Simulation summary

formula & space group & case & method & volume [Å³ per atom] \\
\hline
NaGaTe2 & I4/mcm & - & r2SCAN meta-GGA & 28.9 \\
cesium yttrium tin oxide CsYSn2O6 & I-42m & - & GGA-PBE & 14.3 \\
molybdenum chromium aluminum carbide MoCrAlC & P63mc & - & MACE-MPA-0 (machine-learned potential) & 12.2 \\
lanthanum yttrium aluminum sulfide LaYAl2S6 & R32 & -1.2% biaxial strain parallel to (0001) & GGA-PBEsol & 19.2 \\